First-principles data

r2SCAN gives an Ag_Sn center in Cu3Au-type SnNi3 (1 in 8) a lattice parameter a of 3.683 Å, an average distance from the impurity site to the 12 nearest atoms of 2.607 Å and a change in cell volume per atom of -0.397 %.